DFT results

crystal & space group & theory & energy separation between the two highest valence bands [eV] \\
\hline
Cs$_{4}$CdSb$_{2}$ & R$\bar{3}$m, rhombohedral & r²SCAN+rVV10 & 0.23 \\